DFT results

formula; symmetry; system; functional; remark; result
CoPdCu2N; P4/mmm; under biaxial strain of -4.5% in the (001) plane, other dimensions fixed; r2SCAN; -; "mean nearest-neighbor separation 2.009 Å; distance from nitrogen to the closest atom in its first coordination shell 1.843 Å; maximum first-shell bond length around nitrogen 1.868 Å"
In4PAsSb2; Pmm2; +1% biaxial strain in the (001) plane, other dimensions held; r2SCAN; -; "mean nearest-neighbor separation 2.716 Å; distance from arsenic to the closest atom in its first coordination shell 2.686 Å; maximum first-shell bond length around arsenic 2.690 Å"
AuCu3Zn4; P4/mmm; applied [100]–[001] shear of +1.5%; r2SCAN; -; "mean nearest-neighbor separation 2.575 Å; distance from zinc to the closest atom in its first coordination shell 2.540 Å; maximum first-shell bond length around zinc 3.344 Å"
CsInO2; R-3m; keeping the RbInO2 lattice; r2SCAN; -; "mean nearest-neighbor separation 2.379 Å; ⟨d⟩ from the Cs site to its 6 NNs 2.880 Å"
Ru2Cu2Co; Immm; keeping the Ru2Rh2Co lattice; r2SCAN; -; "mean nearest-neighbor separation 2.603 Å; ⟨d⟩ from the Cu site to its 12 NNs 2.651 Å"
LaNiSb; F-43m; keeping the LuNiSb lattice; PBEsol; -; "mean nearest-neighbor separation 2.678 Å; ⟨d⟩ from the La site to its 4 NNs 2.678 Å"
Na3PS4; Pmn21; on the lattice of Ag3PS4; HSE06; -; "mean nearest-neighbor separation 2.311 Å; ⟨d⟩ from the Na site to its 4 NNs 2.804 Å"
LaBiAl2O6; Imm2; uniaxial [100] strain of +3%, laterally clamped; HSE06; -; "mean nearest-neighbor separation 1.982 Å; distance from bismuth to the closest atom in its first coordination shell 2.324 Å; maximum first-shell bond length around bismuth 3.093 Å"
InGa2AlSb4; Amm2; under biaxial strain of -3% in the (100) plane, other dimensions fixed; r2SCAN; -; "mean nearest-neighbor separation 2.625 Å; distance from aluminum to the closest atom in its first coordination shell 2.623 Å; maximum first-shell bond length around aluminum 2.664 Å"
HgSn2Se2Te; P3m1; keeping the PbSn2Se2Te lattice; r2SCAN; doubtful: a control may not isolate what it is meant to, or may not be quite as described; "mean nearest-neighbor separation 2.875 Å; ⟨d⟩ from the Hg site to its 6 NNs 3.098 Å"
GaPS2Se2; C2; keeping the InPS2Se2 lattice; r2SCAN; -; "mean nearest-neighbor separation 2.164 Å; ⟨d⟩ from the Ga site to its 4 NNs 2.384 Å"
Pt3CuAl2; P4/mmm; keeping the Rh3CuAl2 lattice; r2SCAN; -; "mean nearest-neighbor separation 2.546 Å; average distance from the Pt site to its first coordination shell 2.646 Å"